1. Y7PtBr12 (space group R-3, #148): HSE06 maximum absolute site-projected moment within Y spheres 0.31 Bohr magnetons
2. Pa2Ir6B (space group Fm-3m): r2SCAN ε2^inter(0.5 eV) 20, ε2^inter(0.75 eV) 43, ε2^inter(1 eV) 46, ε2^inter(1.25 eV) 34, ε2^inter(1.5 eV) 23, ε2^inter(2 eV) 24
3. Li2Mg2TeO6 (space group C2/m, #12): r2SCAN electron effective mass along b 0.53 m₀, conduction-band effective mass at 5° from the a axis 0.57 m₀, electron effective mass me* at 5° from the (001) normal 0.72 m₀
4. BaCu5GaP2 (space group P4/mmm): r2SCAN avg. Im ε_inter for λ from 800 to 2500 nm 14
5. Ag2BiSbTe4 (space group P2/m, #10): r2SCAN+rVV10 elastic constant C11 77.9 GPa, elastic constant C12 39.4 GPa, elastic constant C13 45.3 GPa, elastic constant C22 86.9 GPa, elastic constant C23 45.4 GPa, elastic constant C33 78.8 GPa
6. K4NpPu3S8 (space group R-3m, #166): r2SCAN+rVV10 ΔEf -2.0 eV/atom
7. MgAu2Al (space group Fm-3m, #225), Mössbauer signal from 197Au nuclei: r2SCAN quadrupole splitting ΔEQ of Au 0.00 mm/s
8. Sc4PdCu3 (space group P4/mmm, #123): r2SCAN Sc-3d N(EF) per eV per Sc atom 0.80, Pd-4d N(EF) per eV per Pd atom 0.18, Cu-3d N(EF) per eV per Cu atom 0.12